crystal; symmetry; functional; result
Cs₂Zr₇CI₁₈; R-3, #148; HSE06; "calculated direct gap E_g^dir 0.42 eV; calculated band gap including spin-orbit coupling 0.33 eV; calculated spin-orbit-corrected direct band-gap energy 0.42 eV"
C9H6N2O5; P-1; r2SCAN+rVV10; calculated direct gap E_g^dir 2.22 eV